DFT results

| Crystal | System | Theory | Integrated spin magnetization in the atom's Voronoi volume [electrons] |
|---|---|---|---|
| monoclinic hafnium dioxide | Lu(Hf)–V(O) complex, charge 0, spin 1/2, on the O site with 3 Hf at a mean 2.08 Å, about C1 symmetry, nucleus: Hf with 7 O at 2.04 to 2.25 Å, 3.38 Å from the atom with the most spin | DD-PBE0 on HSE06 geometries | 0.005 |
| 4H-carborundum | C(Si)–F(C) complex, 4H polytype, charge 0, spin 1/2, on the hexagonal site of Si and the quasi-cubic site of C, about Cs symmetry, nucleus: Si with 4 C at 1.89 to 1.93 Å, 3.02 Å from the atom with the most spin, mean of 2 alike | DD-PBE0 on HSE06 geometries | 0.014 |